DFT results

Within DFT (r2SCAN), an O vacancy holding one H in amorphous InGaZnO4 of low density (5.24 g/cm³) (charge +1, with H bonded to Ga at 1.65 Å, Ga at 1.84 Å, and 2.72 Å from the nearest O) (remark: a learned potential made the glass; this method's wavenumbers just missed their lab check) is found to have a harmonic ν_max of H of 1635 cm^-1 and a q_Bader(H) of -0.44 e.
An N atom (bonded to H and 2 Si) of intact adsorbed SiMe3(NHSiMe3) on clean Rh(111) (surface coverage 1.01 nm⁻²) was studied in r2SCAN+rVV10 (remark: at best metastable, as a reacted form is lower), where its N–H bond length equals 1.02 Å, its shortest N–Si bond length equals 1.73 Å, its longest N–Si bond length equals 1.74 Å and its height h above the top non-H atom of the adsorbate-free slab equals 3.5 Å.
Within DD-r2SCAN, a substitutional Se impurity at the C site in 4H-silicon carbide (P6_3mc) (hexagonal C site, spin moment 1 μB in charge state +1 and 0 μB in charge state 0) (remark: such values missed their lab check) is found to have a ΔE_rel at q = +1, initial geometry q = 0 of 0.59 eV, a S (q = +1, from the q = 0 geometry) of 9.9, an effective phonon energy ħΩ in charge state +1, along the +1/0 configuration coordinate of 55 meV, a ΔE_rel at q = 0, initial geometry q = +1 of 0.39 eV, a S (q = 0, from the q = +1 geometry) of 6.3 and an effective phonon energy ħΩ in charge state 0, along the +1/0 configuration coordinate of 54 meV.
the Σ39 (752)[-111] symmetric tilt grain boundary in fcc Al was studied in DFT (PBEsol) (remark: not checked against measurements; the work of separation may be too high), where its work of separation of the interface equals 1.76 J m⁻².
Vacancy-trapped phosphorus in Ir (iridium) (Fm-3m) was studied in PBEsol on rescaled r2SCAN geometries (remark: not checked against measurements; the small cell strains the interstitial, raising its energy), where its log10 of the vacancy-to-host-atom ratio at which half of the phosphorus is trapped at 100 °C equals -60.4, its log10 of the vacancy-to-host-atom ratio at which half of the phosphorus is trapped at 400 °C equals -34.5 and its log10 of the vacancy-to-host-atom ratio at which half of the phosphorus is trapped at 800 °C equals -22.5.
Within transition-state theory on r2SCAN+rVV10, the reaction [C4H7O2]* + Ru(tmm)(CO)3 → [C4H7O2]Ru(tmm)(CO)2* + CO (Ru(tmm)(CO)3 = tricarbonyl(trimethylenemethane)ruthenium) at a full inhibitor layer of butanoic acid (bound by nPrCOOH + NH2* → C4H7O2* + NH3; 4.3 per nm²) on amorphous Si3N4 with 4.3 NH2 and 4.3 NH per nm² (1.16 nm² cell, gas at 10 Pa) (remark: not checked against measurements; its edge-sharing tetrahedra may be unusually reactive; one patch of a glass that a learned potential made; the slab has a lower form; with estimated vibrations) is found to have a log₁₀ of the net reaction rate per surface site (s⁻¹) at 150 °C, side reactions ignored of -21.4, a log₁₀ of the net reaction rate per surface site (s⁻¹) at 250 °C, side reactions ignored of -17.4 and a log₁₀ of the net reaction rate per surface site (s⁻¹) at 350 °C, side reactions ignored of -14.6.
the elementary step MoI2* → MoI* + I* on O-covered Mo(110) with 6.2 preadsorbed O atoms per nm² (A = 1.12 nm²) was studied in harmonic transition-state theory on optB88-vdW//rev-vdW-DF2 (remark: the same calculation in rev-vdW-DF2 missed its lab check on clean surfaces' barriers; the layer rearranges into a higher form than its reference, and a lower one may exist), where its log10 of the forward rate constant in s⁻¹ at 200 °C equals 8.3, its log10 of the forward rate constant in s⁻¹ at 300 °C equals 9.1, its log10 of the forward rate constant in s⁻¹ at 400 °C equals 9.6 and its log10(k_rev/s⁻¹) at 300 °C, per site at unit coverages equals 12.0.
A Cr atom (in C5CrO5; bonded to 5 C and O, and to 2 Al of the surface) of reacted Cr(CO)6 (split into C5CrO5 (on Al and Ru) and CO (on Al and Ru)) on bare RuAl(110) (coverage 1.00 per nm²) was studied in r2SCAN+rVV10 (remark: other products may be lower), where its shortest Cr–C bond length equals 1.86 Å, its longest Cr–C bond length equals 2.42 Å, its Cr–O bond length equals 2.21 Å, its shortest Cr–Al bond length to the surface equals 2.66 Å, its distance from Cr to the farthest surface Al atom bonded to it equals 2.72 Å and its height h above the top non-H atom of the adsorbate-free slab equals 2.1 Å.